{"compound": "Re8CsTe8Se8Cl31", "space_group": "P1, No. 1", "method": "HSE06+D3", "net moment [μB per atom]": 0.0}
{"compound": "Co3B4", "space_group": "Immm", "method": "r2SCAN meta-GGA", "net moment [μB per atom]": 0.1}